First-principles data

Calculations on Ge5Si (Imm2) (+1% biaxial strain in the (001) plane) with GFN1-xTB (tight binding) (remark: without LO-TO splitting) yield a top zone-centre optical mode of 305 1/cm.
Calculations on trigonal Ti₂CN (P3m1, #156) (under uniaxial strain of +2.4% in the [0001] direction) with LDA yield a D(E) averaged from about 0.4 eV below to about 0.4 eV above EF of 0.321 states/eV per atom.